Calculated properties

monoclinic BiSb3Te6 [Cm], neutral Te vacancy (next to 2 Bi), simulation box of 30 atoms | PBE+D3 (remark: doubtful: the average over energy may be far from the value at the Fermi level itself, and can even change the other way) | density of states within about 0.4 eV of the Fermi energy: 0.183 states/eV per atom
monoclinic ordered ZnS0.6Te0.4(1 0 0) slab [C2], 8.9-Å-thick slab | r²SCAN | electron affinity χ: 3.96 eV
triclinic AlAs5In5P [P1], neutral P-on-In antisite defect (site 3 of 5), 24-atom cell, μi = μi(pure element) | PBEsol+D3 (remark: doubtful: it includes the strain energy of another functional's geometry) | E_f: 2.00 eV
monoclinic ordered Ta0.5Nb0.5P(0 1 0) slab [Pc], 9.4-Å-thick slab | PBEsol | γ_surf: 2.61 J/m^2
orthorhombic TiNbSi4 (titanium niobium silicide) [F222] | LDA | density of states within about 0.4 eV of the Fermi energy: 0.278 states/eV per atom
MoPt2-type Pt2V(0 1 0) slab, 7.6-Å-thick slab | PBEsol | γ_surf: 3.07 J/m^2
trigonal Pt-Al compound Pt2Al3 [P-3m1], Pt-site Pd, sublattice concentration 1/12 | LDA (remark: doubtful: it includes the strain energy of another functional's geometry) | substitution energy E_sub: 0.49 eV
SnSi2Ge3 [I-4m2], (100) surface, 6.1 Å film, hydrogen-capped | PBE | ionisation energy: 4.47 eV
cubic Li-Mg-Pb compound Li2MgPb [Fm-3m], neutral Mg vacancy, simulation box of 32 atoms | r²SCAN (remark: doubtful) | density of states within about 0.4 eV of the Fermi energy: 0.229 states/eV per atom
SnSi3 [R3m], (11-20) surface, 12.2 Å film, hydrogen-capped | r²SCAN | ionisation energy: 4.64 eV
1T-Se2Ti | PBE+D3(BJ) | density of states within about 0.4 eV of the Fermi energy: 0.319 states/eV per atom
monoclinic MgV2O6 (magnesium vanadium oxide) [C2/m], (0 1 0) surface plane, 5.2-Å-thick slab | PBE | ⟨dNN⟩: 1.735 Å | slab thickness between the outermost nuclei: 5.070 Å | minimum interatomic distance: 1.640 Å